formula; system; theory; remark; log10 θ_eq of the intact molecule at 250 °C, neglecting reactions
a-HfO2 slab with 6.7 surface OH per nm²; diethylzinc adsorbed, 1.19 nm² periodic slab, gas held at 10 Pa; transition-state theory on optB88-vdW//r2SCAN+rVV10; "not checked against measurements; one patch of a glass that a learned potential made"; -4.1